Calculated properties

According to r2SCAN, Lu6Se5 (space group #12) (-0.8% biaxial strain in the (001) plane) has a distance from Lu to its farthest first-shell neighbor of 2.897 angstrom and an εzz (z normal to the (001) plane) of 0.853 %. At the r2SCAN level, Lu2OS2 (space group #14) (at 2.5 GPa) shows a distance from Lu to its farthest first-shell neighbor of 2.232 angstrom and a volumetric change of -2.356 %.